Simulation summary

Zr2AgAuZn2 in P-6m2, at 7.5 GPa by rVV10 -> density of states N(E) averaged over approximately E<sub>F</sub> ± 0.2 eV 0.518 states/eV per atom
BiBaLi in P4/nmm, tetragonal by SevenNet-l3i5 (machine-learned potential) -> isotropic shear modulus μ (Hill approximation) 10.57 GPa, isotropic Young's modulus in the Voigt–Reuss–Hill (VRH) scheme 28.14 GPa, C<sub>11</sub> 44.21 GPa, C<sub>12</sub> 27.40 GPa, C<sub>13</sub> 22.41 GPa, C<sub>33</sub> 28.79 GPa
Cd2OS in P3m1, at 1 GPa by DFT (LDA) (remark: without LO-TO splitting) -> top zone-centre optical mode 438 cm-1
GaCuC<sub>4</sub>P<sub>3</sub>N in R3m, rhombohedral by GAM (remark: doubtful: it includes the strain energy of another functional's geometry) -> formation energy from the elements 0.86 eV/atom
Ge2STe3 in Cm, -0.8% biaxial strain in the (001) plane by MS-B86bl -> calculated electronic band gap 0.16 eV
CaGaAlS4 in Cmcm by DFT (r2SCAN) -> formation energy from the elements -1.45 eV/atom
Cu2ZnGeTe4 in I-4 by DFT (r2SCAN) (remark: doubtful: the gap is so narrow that the bands may be crossed or inverted) -> calculated minimum vertical band gap 0.187 eV
ZnMgSc<sub>2</sub> in P4/mmm, tetragonal by hybrid DFT (HSE06) (remark: doubtful) -> average band velocity magnitude at E<sub>F</sub> 3.449 10⁵ m/s
GaCd<sub>2</sub>NaSeS<sub>3</sub> in Cm, monoclinic by PET-MAD-S 1.6 (machine-learned potential) -> polycrystalline transverse sound velocity 1.856 km/s, θ<sub>D</sub> from the mean sound velocity 212.9 K
Sc<sub>3</sub>LaS<sub>4</sub> in Pm-3m, cubic, -0.75% biaxial strain parallel to (001) by DFT-PBEsol -> density of states N(E) averaged over approximately E<sub>F</sub> ± 0.2 eV 0.542 states/eV per atom, strain energy 1.831 meV atom⁻¹, average in-plane stress (tensile positive) -2.075 GPa
OsSrK<sub>2</sub>O<sub>6</sub> in Fm-3m, cubic by MACE-MPA-0 (machine-learned potential) (remark: without LO-TO splitting) -> top zone-centre optical mode 820 cm-1
AlIr<sub>2</sub>ZrY in I-4m2, tetragonal, -2.4% [001] uniaxial strain by DFT (r2SCAN) -> cell volume per atom 19.8 Å³ per atom
VCdCu<sub>2</sub>S<sub>2</sub>Se<sub>2</sub> in Fmm2, orthorhombic by hybrid DFT (HSE06) -> net magnetic moment μ 0.12 Bohr magnetons per atom
GaMnTi in I4mm, tetragonal, fixed VMnGa cell by PET-OMat-S (machine-learned potential) -> lowest zone-center optical phonon frequency (negative if imaginary) 224.2 cm-1
IrCo<sub>3</sub>Ge<sub>4</sub> in Pm, monoclinic by DFT-PBEsol -> formation energy from the elements -0.29 eV/atom
SnPbS<sub>3</sub> in C2/m, monoclinic by DFT-PBEsol (remark: without LO-TO splitting) -> top zone-centre optical mode 335 cm-1
CrMn2Ga in Fm-3m, +2.4% biaxial strain in the (001) plane by DFT (r2SCAN) (remark: doubtful: the run may have ended in a false, metastable or unconverged electronic or spin state) -> net magnetic moment μ 2.87 Bohr magnetons per atom
Mo<sub>2</sub>TiTa in Cmmm, orthorhombic, fixed TaWMo<sub>2</sub> cell by optB86b-vdW -> density of states N(E) averaged over approximately E<sub>F</sub> ± 0.2 eV 1.153 states/eV per atom, average band velocity magnitude at E<sub>F</sub> 3.955 10⁵ m/s
MgCd2S3 in I-4m2 by PET-OMAD-S (machine-learned potential) -> cell volume per atom 24.0 Å³ per atom
ZnBeSi2As4 in I-4 by PBEsol+D3 -> formation energy from the elements -0.18 eV/atom
CuAgF<sub>6</sub> in P312, trigonal, sheared by +2.4% between the [11-20] and [1-100] axes by DFT (r2SCAN) -> lowest zone-center optical phonon frequency (negative if imaginary) 136.3 cm-1
Ca<sub>2</sub>SrSe<sub>3</sub> in P-3m1, trigonal by DFT-PBEsol -> ε(0) 11.9
Al<sub>2</sub>CdBaSi in Imm2, orthorhombic by HSEsol+SOC -> density of states N(E) averaged over approximately E<sub>F</sub> ± 0.2 eV 0.202 states/eV per atom
LaCu2InO4 in P-3m1, -3% biaxial strain in the (0001) plane by SevenNet-0 (machine-learned potential) -> lowest zone-center optical phonon frequency (negative if imaginary) 27.60 cm-1